Computed values

Formula & Space group & Method & Result \\
\hline
Al3AsP2 & P42/mmc & HSE06 & calculated least direct gap 1.92 eV \\
MnHfO₃ & No. 161 & PBEsol+U & static dielectric constant 22.1 \\
Ag₂BaSiTe₄ & No. 23 & r2SCAN & formation energy -0.64 eV/atom \\
CoOs3Al5 & Cmcm & r2SCAN & formation energy -0.50 eV/atom \\